First-principles data

amorphous InGaZnO4, O atom (bonded to 1 In, 1 Ga and 2 Zn at 1.82 to 2.43 Å), defect-free, quenched sample 3; LAK on r²SCAN geometries (remark: such values missed their lab check; a learned potential made the glass); C_Q (e²qQ/h) of ¹⁷O: 3.66 MHz